First-principles data

- α-cristobalite SiO2 (101) with silanol number αOH = 4.9 nm⁻² (single silanols), C atom (in C4H11O3Si; bonded to 2 H, O and C; one of 2 alike) of the adsorbed product of the step O-Si(OEt)3* + H2O → O-Si(OH)(OEt)2* + EtOH (earlier: Si(OEt)4 binds at O-H and loses OEt as EtOH), coverage 0.61 per nm²: r²SCAN ΔSCF on r²SCAN+rVV10 geometries (remark: its lab check passed, but had no case like this; the product may have lower forms) C 1s binding energy (referenced to the vacuum level of the adsorbate-free surface, calibrated to one measured line) 292.18 eV
- aminated m-HfO2(001) surface with bridging NH2 and bridging OH coverages of 3.8 and 3.8 nm⁻², respectively, C atom (bonded to 2 C and N) of intact adsorbed aniline, coverage 0.95 per nm²: PBEsol ΔSCF on r²SCAN+rVV10 geometries (remark: its lab check passed, but had no case like this; the surface is metastable, as it has a lower form) C 1s binding energy (referenced to the vacuum level of the adsorbate-free surface, calibrated to one measured line) 290.65 eV
- amorphous Si3N4 with 4.3 NH2 and 4.3 NH per nm², C atom (bonded to H, 2 C and Mg; one of 6 alike) of intact adsorbed MgCp2, coverage 0.86 per nm²: r²SCAN ΔSCF on r²SCAN+rVV10 geometries (remark: its lab check passed, but had no case like this; one small patch, and a learned potential made the glass; the surface is metastable, as it has a lower form; partly dissociated, with a bond stretched by over 18%) C 1s binding energy (referenced to the vacuum level of the adsorbate-free surface, calibrated to one measured line) 287.62 eV
- bare amorphous InGaZnO4, C atom (in C10H30N5Ta; bonded to 3 H and N; one of 10 alike) of reacted Ta(NMe2)5 (split into C8H24N4Ta (on Ga and O) and C2H6N (on Ga)), coverage 0.86 per nm²: r²SCAN ΔSCF on r²SCAN+rVV10 geometries (remark: its lab check passed, but had no case like this; one small patch, and a learned potential made the glass; other products may be lower) C 1s binding energy (referenced to the vacuum level of the adsorbate-free surface, calibrated to one measured line) 291.22 eV
- bare AlN(10-10) surface, C atom (bonded to 3 H and N; C-N 1.50 Å; one of 4 alike) of intact adsorbed SiH(NMe2)3, coverage 1.08 per nm²: HSE06 ΔSCF on r²SCAN+rVV10 geometries (remark: its lab check passed, but had no case like this; at best metastable, as a reacted form is lower) C 1s binding energy (referenced to the vacuum level of the adsorbate-free surface, calibrated to one measured line) 291.45 eV
- (2×2)-O/Ru(0001) (0.25 ML, hcp hollow), C atom (bonded to 3 H and C; one of 3 alike) of intact adsorbed tBuOH, coverage 0.99 per nm²: PBEsol ΔSCF on r²SCAN+rVV10 geometries (remark: its lab check passed, but had no case like this; the hole is probably overscreened in this small cell) EB(C 1s) (EF = 0, calibrated to one experimental line) 284.74 eV
- bare RuAl(110) surface, C atom (bonded to 3 H and Ga, and to Ru of the surface; one of 2 alike) of intact adsorbed GaMe3, coverage 1.00 per nm²: RPBE ΔSCF on r²SCAN+rVV10 geometries (remark: its lab check passed, but had no case like this; at best metastable, as a reacted form is lower) EB(C 1s) (EF = 0, calibrated to one experimental line) 283.39 eV
- gaseous 1-dimethylamino-2-methyl-2-propanol (Hdmamp), C atom (bonded to 3 H and C; one of 2 alike), isolated molecule: HSE06 ΔSCF on r²SCAN+rVV10 geometries C 1s BE (vs. E_vac, one-point calibration to experiment) 290.32 eV, C 1s XPS peak shift in binding energy, referenced to C with 4 bonded H neighbours in CH4 vapour -0.52 eV